[r²SCAN] Ti2N (P42/mnm, no. 136), In diffusion via vacancies, occupying the Ti lattice site, associated with a missing Ti atom: magnetic moment of the indium atom in the minimum-energy configuration = 0 Bohr magnetons, ΔV_rel (ground state) = 2.7 Å3, nearest indium-nitrogen separation in the lowest-energy state = 2.48 Å, nearest indium-titanium separation in the lowest-energy state = 2.77 Å
[r²SCAN] Ag (Fm-3m), In-Ni pair (In on Ag's site and Ni on Ag's site), 108-site supercell, 4.12 Å apart, on lattice sites 4.11 Å apart, sharing 4 host neighbours: μ(In) = 0.00 Bohr magnetons, μ(Ni) = 0.00 Bohr magnetons
[r²SCAN] Ti2AlC (P63/mmc, no. 194), one excess In atom, occupying an Al site after displacing its Al atom: μ(In) = 0 Bohr magnetons, V_rel = 16.4 Å3, minimum In-Ti distance = 2.89 Å, minimum In-Al distance = 3.05 Å